DFT results

According to r2SCAN on HSE06 geometries, a nearest-neighbor Ti_Al–Y_Al pair in wurtzite AlN (charge -1, spin 1, about Cs symmetry, nucleus: Al with 4 N at 1.89 to 1.92 Å, 2.85 Å from the atom with the most spin) has a ²⁷Al nuclear quadrupole coupling constant (NQCC) of -1.58 MHz and a spin-up minus spin-down electron count in the atom's Voronoi cell of 0.034 electrons.

At the HSE06 level, C on O's site next to Ga on Al's site in α-Al2O3 (space group R-3c) (charge -1, spin 1/2, about C1 symmetry, nucleus: Al with 5 O at 1.87 to 2.08 Å and 1 C at 1.97 Å, 1.97 Å from the atom with the most spin) shows a ²⁷Al nuclear quadrupole coupling constant (NQCC) of -10.3 MHz, a ηQ of 0.13, a spin-up minus spin-down electron count in the atom's Voronoi cell of 0.040 electrons, a s-projected spin magnetization within the atom's PAW sphere of 0.009 electrons, a p-projected spin magnetization within the atom's PAW sphere of 0.014 electrons and a d-projected spin magnetization within the atom's PAW sphere of 0.008 electrons.